DFT results

| formula | space group | system | functional | isotropic ¹³C hyperfine coupling a [MHz] | axial ¹³C hyperfine coupling b (A∥ = a + 2b) [MHz] | net spin on the atom (in its Voronoi cell) [electrons] |
|---|---|---|---|---|---|---|
| 4H-SiC | P63mc | P on Si's site next to a vacancy of Si, 4H polytype, charge -2, spin 1/2, on the hexagonal site of Si and the quasi-cubic site of Si, about C1 symmetry, nucleus: C with 3 Si at 1.78 to 1.79 Å, 3.38 Å from the atom with the most spin | DD-PBE0 on HSE06 geometries | 28.0 | 14.0 | 0.150 |